Computed values

HSE06 run on α-PbO2-type TiO2, Ca_Ti, 1 in 8 (remark: doubtful: it includes the strain energy of another functional's geometry) finished: substitution energy = 6.66 eV
HSE06+D3(BJ) run on trigonal Hf2TiS4Se2 [P-3m1, no. 164], Bi_Se, 1 in 8 (remark: doubtful: it includes the strain energy of another functional's geometry) finished: substitution energy = 2.88 eV